amorphous MoO₃ with 4.1 × 10¹⁴ OH/cm² (model of Mo native oxide), reaction Ru(tmm)(CO)3 → Ru(tmm)(CO)2* + CO (Ru(tmm)(CO)3 = tricarbonyl(trimethylenemethane)ruthenium) at a full inhibitor layer of 3-hexyne (bound by hexyne + H* → C6H11*; 2.7 per nm²), less one molecule per cell,, surface cell area 1.46 nm²; optB88-vdW//r2SCAN+rVV10 (remark: not checked against measurements; an unconfirmed saddle; one patch of a glass that a learned potential made); shift of the transition-state energy by the inhibitor (inhibited less uninhibited surface, each at its best site): 0.42 eV
clean C54-TiSi₂(001) surface, reaction Hf(NMe2)4 → C8H23HfN4* + H* (by C-H scission; Hf(NMe2)4 = tetrakis(dimethylamido)hafnium) at a full inhibitor layer of 3-hexyne (bound by hexyne → C6H9* + H*; 2.6 per nm²), less one molecule per cell,, supercell area 1.57 nm², p_gas = 10 Pa; transition-state theory on optB88-vdW//r2SCAN+rVV10 (remark: not checked against measurements; from a constrained structure, not a true saddle; the slab has a lower form; with estimated vibrations); log10 of the reverse rate constant in s⁻¹ (250 °C): 3.2; log10 of the reaction probability per collision (250 °C): -3.8
bare (0001) face of cobalt, reaction [C4H9O3P]H* + Ru(EtCp)2 → [C4H9O3P]Ru(EtCp)* + EtCpH (Ru(EtCp)2 = bis(ethylcyclopentadienyl)ruthenium) at a full inhibitor layer of butylphosphonic acid (bound by BuPO3H2 → PC4H10O3* + ½ H2; 5.4 per nm²), less one molecule per cell,, surface cell area 1.47 nm²; rev-vdW-DF2//r2SCAN+rVV10 (remark: not checked against measurements; from a constrained structure, not a true saddle); transition-state energy (relative to the separated reactants): 3.80 eV; activation barrier (from the adsorbed state): 4.48 eV
bare (0001) face of ruthenium, reaction [C6H6N]* + HfCp2Me2 → Me* + [C6H6N]Hf(C5H5)2Me* (HfCp2Me2 = bis(cyclopentadienyl)dimethylhafnium) at a full inhibitor layer of aniline (bound by aniline → C6H6N* + ½ H2; 1.9 per nm²), less one molecule per cell,, surface cell area 1.57 nm²; r2SCAN+rVV10 (remark: not checked against measurements; from a constrained structure, not a true saddle); transition-state energy (relative to the separated reactants): -0.80 eV; activation barrier (from the adsorbed state): 0.82 eV
a-Al₂O₃ with a surface OH coverage of 7.2 per nm², reaction O-H* + WOCl4 → O-WOCl3* + HCl at a full inhibitor layer of aniline (bound by aniline + OH* → C6H6N* + H2O; 4.5 per nm²), less one molecule per cell,, supercell area 1.11 nm², p_gas = 10 Pa; transition-state theory on rev-vdW-DF2//r2SCAN+rVV10 (remark: not checked against measurements; from a constrained structure, not a true saddle; one patch of a glass that a learned potential made; the slab has a lower form; the true top may be higher; with estimated vibrations); log10 of the net rate per site in s⁻¹, ignoring competing reactions (250 °C): -15.2; log10 of the net rate per site in s⁻¹, ignoring competing reactions (400 °C): -12.0; log10 of the net rate per site in s⁻¹, ignoring competing reactions (550 °C): -9.9
amorphous Si₃N₄, surface groups: 4.3 NH₂/nm² + 4.3 NH/nm², reaction N-H* + Co(iPr-amd)2 → N-Co(iPr-amd)* + HiPr-amd (Co(iPr-amd)2 = bis(N,N'-diisopropylacetamidinato)cobalt), surface cell area 2.33 nm²; rev-vdW-DF2//r2SCAN+rVV10 (remark: not checked against measurements; its edge-sharing tetrahedra may be unusually reactive; one patch of a glass that a learned potential made; the slab has a lower form); reaction energy (from the separated reactants to the adsorbed products): -0.99 eV; reaction energy (from the separated reactants to the separated products): -0.04 eV; reaction energy (from the separated reactants to the separated products, with the surface annealed): -0.17 eV; desorption energy of the gaseous product: 0.95 eV
bare W(110), tetrakis(dimethylamido)hafnium adsorbed on a full inhibitor layer of diethyl disulfide (bound by Et2S2 → 2 C2H5S*; 2.7 per nm²), less one molecule per cell,, 1.48 nm² cell, gas at 10 Pa; transition-state theory on r2SCAN+rVV10 (remark: not checked against measurements; with estimated vibrations); log10 of the equilibrium fractional coverage by the intact molecule, ignoring reactions (250 °C): -7.3
bare (110) face of copper, reaction Ru(tmm)(CO)3 → Ru(CO)3* + tmm* (Ru(tmm)(CO)3 = tricarbonyl(trimethylenemethane)ruthenium) at a full inhibitor layer of aniline (bound by aniline → C6H6N* + ½ H2; 3.7 per nm²), supercell area 1.08 nm², p_gas = 10 Pa; transition-state theory on r2SCAN+rVV10 (remark: not checked against measurements; a surface atom is drawn up, over an unknown barrier; from a constrained structure, not a true saddle; with estimated vibrations); log10 of the prefactor of the reaction from the adsorbed state in s⁻¹ (250 °C): 12.5; log10 of the rate constant of the reaction from the adsorbed state in s⁻¹ (250 °C): -30.4
Si(100)-2×1 fully covered by H–Si–Si–OH dimers with the same orientation along the row, reaction O-H* + MoCl5 → O-MoCl4* + HCl, surface cell area 1.18 nm²; r2SCAN+rVV10 (remark: not checked against measurements; other bonds change too); reaction energy (from the separated reactants to the adsorbed products): -1.07 eV; reaction energy (from the separated reactants to the separated products): -0.75 eV; desorption energy of the gaseous product: 0.33 eV
bare (110) face of molybdenum, reaction CoCp(CO)2 → Co(C5H5)(CO)* + CO* (CoCp(CO)2 = dicarbonyl(cyclopentadienyl)cobalt), supercell area 1.12 nm², p_gas = 10 Pa; transition-state theory on r2SCAN+rVV10 (remark: this method missed its lab check on sticking probabilities; a structure isn't fully relaxed; the adsorbed molecule has a nearly broken bond); log10 of the prefactor of the reaction from the adsorbed state in s⁻¹ (250 °C): 13.7; log10 of the rate constant of the reaction from the adsorbed state in s⁻¹ (250 °C): 7.1
2×1 reconstruction of the Si₀.₅Ge₀.₅ (100) surface terminated with one hydrogen per dimerized atom, reaction Ge-H* + MoO2Cl2 → Ge-(MoO2Cl2·H)*, surface cell area 1.22 nm²; rev-vdW-DF2//r2SCAN+rVV10 (remark: not checked against measurements; one random arrangement of the alloy); reaction energy (from the separated reactants to the adsorbed products): -0.11 eV
a-HfO₂ with a surface OH coverage of 6.7 per nm², reaction O-[C3H9Si]* + InMe3 → O-InMe2* + [C3H9Si]Me (InMe3 = trimethylindium) at a full inhibitor layer of (dimethylamino)trimethylsilane (bound by SiMe3(NMe2) + H* → SiC3H9* + C2H7N; 2.5 per nm²), less one molecule per cell,, supercell area 1.19 nm², p_gas = 10 Pa; transition-state theory on optB88-vdW//r2SCAN+rVV10 (remark: not checked against measurements; one patch of a glass that a learned potential made; with estimated vibrations); log10 of the rate constant of the reaction from the adsorbed state in s⁻¹ (250 °C): -10.4